First-principles data

Formula & Symmetry & Method & Compression modulus [GPa] \\
\hline
orthorhombic Ti5Cu & Cmmm & DFT-r2SCAN & 115 \\
Ta4NbS8 & P63/mmc & DFT-r2SCAN & 96 \\
tetragonal La2ZnGa & P4/mmm & DFT-r2SCAN & 51 \\
monoclinic Hf2Mo2C3 & C2/m & DFT-r2SCAN & 223 \\
rhombohedral Sc4CoIr2 & R-3m & DFT-r2SCAN & 117 \\
C12H8BrCuN2 & P-1 & r2SCAN+rVV10 & 10 \\
monoclinic Bi3InSn2Se8 & C2/m & r2SCAN+rVV10 & 36 \\
LuNiSn4 & Cmmm & DFT-r2SCAN & 74 \\
rhombohedral Sr2PdGa & R3m & r2SCAN+rVV10 & 23 \\
Sr2Pt6SiP & R-3m & DFT-r2SCAN & 138 \\
trigonal TlVTeO6 & P312 & DFT-r2SCAN & 59 \\
monoclinic Ta6Ru5Rh & C2/m & DFT-r2SCAN & 266 \\
Zr2ZnIn3 & Cmmm & DFT-r2SCAN & 95 \\
tetragonal Y2MnAgC & P4/mmm & DFT-r2SCAN & 92 \\
orthorhombic ZrNiRuZn & Pmmm & DFT-r2SCAN & 177 \\
tetragonal TiCoZn & P4mm & DFT-r2SCAN & 132 \\
tetragonal MgPd4PtAs & P4/mmm & DFT-r2SCAN & 161 \\
tetragonal K2SnCl2F4 & I4/mmm & DFT-r2SCAN & 19 \\
cubic RuRh7 & Fm-3m & DFT-r2SCAN & 290 \\
NbWMo2 & Immm & DFT-r2SCAN & 258 \\
orthorhombic W2MoAl & Ama2 & DFT-r2SCAN & 256 \\
tetragonal RbLi2F3 & I4/mmm & DFT-r2SCAN & 52 \\
orthorhombic trichloroethane & Pnma & r2SCAN+rVV10 & 9 \\
La4Sb2PTe & P2/m & r2SCAN+rVV10 & 64 \\